Simulation summary

Ta8V(110) slab [I4/mmm, #139], t_film = 13.8 Å by optB88-vdW (remark: doubtful: it includes the strain energy of another functional's geometry) -> surface energy 2.49 J/m²
In5Pt11 [P2/m, #10], V_Pt^× defect (site 3 of 7), 32-atom simulation cell, Pt-rich chemical potentials by SevenNet-0 (machine-learned potential) -> defect formation energy 0.77 eV